Calculated properties

DFT-HSE06 gives the point defect N_i in alpha-aluminum(III) oxide (spin magnetic moments of 1 and 2 μB in charge states +2 and +1, respectively) (remark: the same atoms are lower as another defect; one vibration describes it poorly; from an extrapolated curve; such values missed their lab check) a Huang–Rhys factor in charge state +1, starting from the geometry of charge state +2 of 110.